Calculated properties

Task: estimate the r2SCAN meta-GGA result for rhombohedral In7MgBa12 [R-3].
Answer: density of electronic states at ε_F 0.39 per eV per atom

Task: estimate the r2SCAN meta-GGA result for rhombohedral erbium trialuminide [R-3m].
Answer: elastic modulus c11 158 GPa, elastic modulus c12 35.4 GPa, elastic modulus c13 47.8 GPa, elastic modulus c33 181 GPa, elastic modulus c44 79.9 GPa and elastic modulus c14 -1.0 GPa

Q: What does r2SCAN meta-GGA give for orthorhombic Sn2Rh5Ge [Pbam]?
A: The product of resistivity and electron mean free path along the least favourable axis is 24.9 ×10⁻¹⁶ Ω m².

Q: What does r2SCAN meta-GGA give for tetragonal GaCuPd6 [P4/mmm]?
A: The color coordinate L* is 85, the CIELAB red-green coordinate a* is 0.00, the b* (CIELAB color) is 7 and the metric chroma C*_ab is 7.